Computed values

When the (10-10) IDB* in silicon carbide (P63mc) is calculated with r2SCAN meta-GGA, the expansion normal to the fault is 0.028 Å.
We ran r2SCAN meta-GGA on the (110) APB in indium phosphide (F-43m) (after sliding sideways from the ideal structure, under 3% compressive strain along the plane's normal, counting the work against that constant stress) and found that its expansion normal to the fault is 0.003 Å.
When the coherent twin boundary on (111) in Ru (Fm-3m) (under 3% compressive strain along the plane's normal, counting the work against that constant stress) is calculated with r2SCAN meta-GGA (remark: rough), the expansion normal to the fault is -0.04 Å.
We ran r2SCAN meta-GGA on the I1 stacking fault on (0001) in gallium nitride (P63mc) (under 2% compressive biaxial strain in the plane) and found that its expansion normal to the fault is 0.003 Å and its step in an electron's potential energy across the fault (going towards the cation face) is -0.067 eV.
When the extrinsic stacking fault on (111) in ZnTe (F-43m) is calculated with r2SCAN meta-GGA, the expansion normal to the fault is 0.035 Å and the step in an electron's potential energy across the fault (going towards the cation face) is -0.018 eV.
We ran r2SCAN meta-GGA on the I2 stacking fault on (0001) in Os (P63/mmc) (under 2% compressive biaxial strain in the plane) (remark: rough) and found that its expansion normal to the fault is 0.07 Å.
When the anion-centered coherent twin boundary (CTB) on (111) in lead(II) sulfide (Fm-3m) is calculated with r2SCAN meta-GGA, the expansion normal to the fault is 0.167 Å.
When the (10-10) IDB* in aluminum nitride (P63mc) (under 3% compressive strain along the plane's normal, counting the work against that constant stress) is calculated with r2SCAN meta-GGA, the expansion normal to the fault is 0.022 Å.
When the extrinsic SF on (111) in aluminum arsenide (F-43m) is calculated with r2SCAN meta-GGA, the expansion normal to the fault is 0.022 Å and the step in an electron's potential energy across the fault (going towards the cation face) is 0.049 eV.
We ran r2SCAN meta-GGA on the intrinsic stacking fault lying in the (111) plane of random substitutional fcc Ag0.5Au0.5 (without segregation) (remark: rough) and found that its expansion normal to the fault is 0.03 Å.
When the coherent twin boundary on (111) in Al (Fm-3m) (under 2% tensile biaxial strain in the plane) is calculated with r2SCAN meta-GGA (remark: rough), the expansion normal to the fault is 0.03 Å.
We ran r2SCAN meta-GGA on the I2 stacking fault on (0001) in zinc oxide (P63mc) (under 2% compressive biaxial strain in the plane) and found that its expansion normal to the fault is 0.013 Å and its step in an electron's potential energy across the fault (going towards the cation face) is -0.100 eV.
When the (111) intrinsic stacking fault in a zinc-blende Ga0.5Al0.5Sb random alloy (without segregation) is calculated with r2SCAN meta-GGA, the expansion normal to the fault is 0.034 Å.
We ran r2SCAN meta-GGA on the (110) APB in boron nitride (F-43m) (after sliding sideways from the ideal structure, with 2×10²⁰ free holes per cm³) and found that its expansion normal to the fault is 0.067 Å.
We ran r2SCAN meta-GGA on the three-layer (111) twin lamella in gallium phosphide (F-43m) (both faces together) and found that its expansion normal to the fault is 0.031 Å and its step in an electron's potential energy across the fault (going towards the cation face) is -0.010 eV.
We ran r2SCAN meta-GGA on the (110) APB in gallium antimonide (F-43m) and found that its expansion normal to the fault is 0.016 Å.